Calculated properties

r²SCAN0 gives K4IBrCl2F4 (space group Amm2) an energy of mixing ΔE_mix (reference states: K2BrClF2 and K2IClF2, both in space group I4mm) of -3.478 meV atom⁻¹.